Computed values

r2SCAN gives VIr4Fe3 (I4/mmm, no. 139) (remark: not the ground state; doubtful) an incompressibility of 244 GPa.

r2SCAN+D3(BJ) predicts that C10H8As3O6Ta (C2, no. 5) (remark: doubtful) has a directionally averaged hole effective mass (harmonic mean) of 5.933 m_e.

r2SCAN gives Rh4Fe (R-3m, no. 166) a net magnetic moment μ of 0.66 μ_B/atom.

PBEsol predicts that Y4Si5Ge3 (C2, no. 5) has an average volume per atom of 19.6 A^3/atom.

OFR2 gives Hf5In2Sn (I4/mmm) a DOS within ~0.2 eV of E_F of 0.763 states/eV per atom.

optB88-vdW gives LaPtPb2Si (I4mm, no. 107) (+2.4% uniaxial deformation along [110]) an average volume per atom of 26.0 A^3/atom.

r2SCAN+rVV10 gives WSn2S4Se2 (C2/m, no. 12) a DOS within ~0.2 eV of E_F of 0.447 states/eV per atom.

r2SCAN gives HgBe4S3Se2 (Imm2, no. 44) a ΔE_f of -0.86 eV/atom.

B1WC gives SnGeSSe3 (P21/m, no. 11) ((100)-plane biaxial strain: +4.5%, cell clamped out of plane) a computed energy gap of 1.13 eV.

rev-vdW-DF2 gives Sn4PtS10 (C2/m) a ΔE_f of -0.52 eV/atom.

r2SCAN+rVV10 predicts that Ge4SeTe3 (Pm) (+1.6% uniaxial strain along [100]) has a computed minimum direct band gap of 0.512 eV.

PBEsol gives CaIn2Pb (P4/mmm, no. 123) a DOS within ~0.2 eV of E_F of 0.436 states/eV per atom, a mean Fermi velocity ⟨v_F⟩ of 8.004 10⁵ m/s, a shear modulus (VRH average) of 18.88 GPa, a VRH-averaged elastic modulus E of 49.54 GPa, a C11 of 63.84 GPa and a C12 of 33.50 GPa.